Computed values

Within r²SCAN, Y3Co2 (P-3m1) is found to have a ΔEf of 0.04 eV/atom.

Within GGA-PBEsol, Au4InSn2Sb (Pmm2) is found to have a ΔEf of -0.15 eV/atom.